Task: estimate the a dielectric-dependent hybrid + SOC result for the AgNbO3/KNbO3 interface on KNbO3(001) (remark: this method failed a lab check: barrier for electrons).
Answer: electron barrier from the first layer into the second -0.014 eV

Q: What does HSE06 + SOC give for the CdSe/ZnSeTe (93.75% Te) interface on CdSe(110)?
A: The electron barrier from the first layer into the second is 1.193 eV, the hole barrier from the first layer into the second is -0.763 eV, the calculated first layer's gap is 1.387 eV and the calculated second layer's gap is 1.817 eV.

Q: What does HSE06 + SOC give for ZnS0.125Te0.875/GaP0.3125Sb0.6875 on InP(110) (remark: this method failed a lab check: barrier for electrons)?
A: The electron barrier from the first layer into the second is -0.505 eV.

Q: What does HSE06 + SOC give for the GaN/AlGaN (37.5% Al) interface on GaN(10−10)?
A: The electron barrier from the first layer into the second is 0.364 eV, the calculated first layer's gap is 3.222 eV and the calculated second layer's gap is 3.818 eV.

Q: What does HSE06 + SOC give for MgSe/InP on AlP0.5Sb0.5(110) (remark: this method failed a lab check: barrier for electrons)?
A: The electron barrier from the first layer into the second is -0.697 eV.

Task: estimate the a dielectric-dependent hybrid + SOC result for KTa0.75Nb0.25O3/La0.5Bi0.5ScO3 on La0.5Bi0.5ScO3(001) (remark: this method failed a lab check: barrier for electrons).
Answer: electron barrier from the first layer into the second 1.190 eV

Q: What does a dielectric-dependent hybrid + SOC give for BaSnO3/YLuO3 on LaScO3(001) (remark: this method failed a lab check: barrier for electrons)?
A: The electron barrier from the first layer into the second is 4.126 eV.

Q: What does HSE06 + SOC give for the GaP/AlAsP (68.75% P) interface on GaP(001)?
A: The electron barrier from the first layer into the second is -0.595 eV, the hole barrier from the first layer into the second is 0.319 eV, the calculated first layer's gap is 2.218 eV and the calculated second layer's gap is 1.942 eV.

Task: estimate the HSE06 + SOC result for the GaP/GaAs interface on AlAs0.25P0.75(001).
Answer: electron barrier from the first layer into the second -0.004 eV, hole barrier from the first layer into the second -0.568 eV, calculated first layer's gap 2.001 eV and calculated second layer's gap 1.429 eV

Task: estimate the HSE06 + SOC result for the GaAsSb (93.75% Sb)/AlSb interface on InP0.5625Sb0.4375(001).
Answer: electron barrier from the first layer into the second 0.666 eV, hole barrier from the first layer into the second 0.506 eV, calculated first layer's gap 0.370 eV and calculated second layer's gap 1.541 eV

Task: estimate the HSE06 + SOC result for the AlAsSb (87.5% Sb)/In0.1875Ga0.8125As0.125Sb0.875 interface on GaSb(001).
Answer: electron barrier from the first layer into the second -0.647 eV, hole barrier from the first layer into the second -0.488 eV, calculated first layer's gap 1.508 eV and calculated second layer's gap 0.373 eV

Task: estimate the a dielectric-dependent hybrid + SOC result for the PbHf0.75Ti0.25O3/PbHfO3 interface on La0.5Y0.5ScO3(001) (remark: this method failed a lab check: barrier for electrons).
Answer: electron barrier from the first layer into the second -0.081 eV

Task: estimate the HSE06 + SOC result for the InGaP (75% In)/AlAsSb (43.75% Sb) interface on GaP0.375Sb0.625(001).
Answer: electron barrier from the first layer into the second 0.508 eV, hole barrier from the first layer into the second -0.355 eV, calculated first layer's gap 1.401 eV and calculated second layer's gap 1.554 eV

Task: estimate the HSE06 + SOC result for the In0.125Al0.875As0.4375P0.5625/In0.125Al0.875As0.5625P0.4375 interface on GaAs(001).
Answer: electron barrier from the first layer into the second 0.057 eV, hole barrier from the first layer into the second -0.051 eV, calculated first layer's gap 1.961 eV and calculated second layer's gap 1.967 eV

Q: What does HSE06 + SOC give for the GeSn (9.375% Sn)/Zn0.5Cd0.5S0.25Se0.75 interface on In0.6875Al0.3125P(110) (remark: this method failed a lab check: barrier for electrons)?
A: The electron barrier from the first layer into the second is -0.012 eV.

Q: What does HSE06 + SOC give for the SiGe (31.25% Ge)/Si interface on Si(110)?
A: The electron barrier from the first layer into the second is -0.066 eV, the hole barrier from the first layer into the second is 0.341 eV, the calculated first layer's gap is 0.848 eV and the calculated second layer's gap is 1.123 eV.